formula & space group & theory & lattice constant a [Å] & lattice constant b [Å] & lattice constant c [Å] \\
\hline
Zn$_{8}$S$_{5}$Se$_{3}$ & Pmm2 & hybrid DFT (HSE06) & 3.908 & 15.66 & 5.519 \\